Crystal & Symmetry & Case & Functional & Calculated VBM–CBM gap [eV] \\
\hline
La₂YRhPd₂Sn₃ & Amm2 & (010) surface plane, 13.1 Å film & HISS & 0.00 \\